* CsKNa2Se2 (P4mm): PBEsol+D3 (remark: doubtful: it includes the strain energy of another functional's geometry) formation energy from the elements -1.25 eV atom⁻¹
* PtSi2V2 (P4/mbm): r2SCAN+rVV10 (remark: doubtful: it includes the strain energy of another functional's geometry) formation energy from the elements -0.57 eV atom⁻¹
* Ba2CrO5SV (I4mm): HSE06 (remark: not the ground state) formation energy from the elements -2.26 eV atom⁻¹
* Ag8Ca3Sr (Cm): HSE06 formation energy from the elements -0.25 eV atom⁻¹
* Al8As5Sb3 (R3m): PBEsol formation energy from the elements -0.28 eV atom⁻¹
* Be2S4SeZn3 (I-4m2): PET-MAD-S 1.6 (machine-learned potential) formation energy from the elements -1.04 eV atom⁻¹
* NiPt3 (Pmmm): BLYP (remark: doubtful: it includes the strain energy of another functional's geometry) formation energy from the elements 0.03 eV atom⁻¹
* Nb2Ta2Ti (C2/m): HSE06 formation energy from the elements 0.03 eV atom⁻¹